With r2SCAN, we obtain for V_O near the a-Al₂O₃/a-InGaZnO₄ interface (at a depth of 4.3 Å in amorphous Al₂O₃ from interface 1, 4-fold coordinated by Al, E_F = E_VBM of a-InGaZnO₄, relative to molecular O₂) (remark: one site in one model; includes a wider rearrangement of the stack; a lower structure may be missing; not checked against measurements) a defect formation energy E_f for q = +2 of 0.74 eV.